crystal, symmetry, system, method, result
Ti4Si3Ge, No. 10, (001)-plane biaxial strain: -1.2%, PET-OMat-S (machine-learned potential), total energy per atom referenced to zero strain 2.258 meV atom⁻¹; ⟨σ∥⟩ (tension positive) -2.029 GPa
stishovite (SiO2), No. 136, under uniaxial strain of -3.6% in the [110] direction, MACE-MPA-0 (machine-learned potential), total energy per atom referenced to zero strain 18.75 meV atom⁻¹; uniaxial normal stress (compression negative) -21.36 GPa